AlN(0001), with three F for every four top Al atoms, surface Al atom (bonded to 3 N and F; 1.8 Å below the adsorbate-free surface's top heavy atom; one of 2 alike) beside intact adsorbed EtOH, coverage 1.00 per nm² by PBEsol ΔSCF on r²SCAN+rVV10 geometries (remark: its lab check passed, but had no case like this; the slab has an unscreened polarization field; the slab's own field lowers the top's lines by roughly 0.55 eV against the substrate's; a bond of the surface opens) => XPS chemical shift of Al 2p3/2 from the substrate component 0.94 eV
clean W(110) surface, Al atom (in CH3Al; bonded to C, and to 4 W of the surface) of the adsorbed product of the step AlMe2* → AlMe* + Me* (earlier: AlMe3 monomer dissociates at its bond to Me), adsorbed at an areal density of 0.88/nm² by RPBE ΔSCF on r²SCAN+rVV10 geometries (remark: not checked against measurements; the product may have lower forms) => core-level Al 2p3/2 binding-energy shift (relative to Al bonded to 3 C in gaseous AlMe3, after adding the adsorbate-free surface's work function) -2.68 eV
bare anatase TiO2(101), Al atom (bonded to O and 2 C, and to O of the surface) of intact adsorbed AlMe2(OiPr), coverage 0.86 per nm² by r²SCAN ΔSCF on r²SCAN+rVV10 geometries (remark: not checked against measurements) => Al 2p3/2 core-level shift relative to Al bonded to O and 2 C in gas-phase AlMe2(OiPr) -1.02 eV, initial-state part of the Al 2p3/2 shift (relative to Al bonded to O and 2 C in gaseous AlMe2(OiPr)) 0.41 eV, ΔBE_fs(Al 2p3/2) relative to Al bonded to O and 2 C in gas-phase AlMe2(OiPr) -1.43 eV
(2×1)-reconstructed Si(100) surface with one Si–NH₂ and one Si–H per dimer, all Si–NH₂ on the same side of the row, Al atom (bonded to O and 2 C, and to N of the surface) of intact adsorbed AlMe2(OiPr), adsorbed at an areal density of 0.85/nm² by r²SCAN ΔSCF on r²SCAN+rVV10 geometries (remark: not checked against measurements) => Al 2p3/2 core-level shift relative to Al bonded to O and 2 C in gas-phase AlMe2(OiPr) -2.66 eV, initial-state part of the Al 2p3/2 shift (relative to Al bonded to O and 2 C in gaseous AlMe2(OiPr)) -1.23 eV, ΔBE_fs(Al 2p3/2) relative to Al bonded to O and 2 C in gas-phase AlMe2(OiPr) -1.43 eV